When monoclinic Zn₄SbP₃I₄ (Cm) is calculated with PBE0 (remark: doubtful: it includes the strain energy of another functional's geometry), the energy of mixing from ZnSbI and ZnPI in the Cmcm structure is -7.136 meV/atom. We ran WC on the (110) surface of In3Te (P4/mmm) (13.9 Å film) and found that its computed band gap is 0.00 eV. We ran LDA on Sn-site Tl (site 2 of 3) in monoclinic ordered Sn₀.₅Ge₀.₅Te (C2) (on 1 of 9 sublattice sites) (remark: doubtful) and found that its substitution energy is -0.18 eV. When monoclinic ordered SnSi₂.₅Ge₁.₅C₂ (Cm) is calculated with PBEsol, the formation energy is 0.34 eV per atom. We ran r2SCAN+rVV10 on the (101) surface of MgPd5Ag4 (P4/mmm) (6.2 Å film) and found that its computed band gap is 0.00 eV. We ran r²SCAN on tetragonal ordered Sr₀.₅Ca₁.₅Zn (P4mm) and found that its density of states within about 0.4 eV of the Fermi level is 0.778 states/eV per atom. When orthorhombic MnCoB₂ (Pmc2₁) is calculated with r²SCAN, the lattice constant a is 2.977 Å, the lattice constant b is 3.973 Å, the lattice constant c is 5.427 Å, the density is 7.009 g/cm³, the mean distance to the nearest neighbour is 1.956 Å and the shortest distance between two atoms is 1.795 Å. We ran LDA on Pd-site Li in L12 TiPd₃ (Pm3̄m) (on 1 of 24 sublattice sites) (remark: doubtful: it includes the strain energy of another functional's geometry) and found that its substitution energy is 1.04 eV.